Q: What does r2SCAN meta-GGA give for tetragonal GaNb5As2 (space group #140)?
A: The avg. Im ε_inter for λ from 800 to 2500 nm is 43.

Task: estimate the r2SCAN meta-GGA result for orthorhombic CuCaGe2 (space group #63).
Answer: avg. Im ε_inter for λ from 800 to 2500 nm 20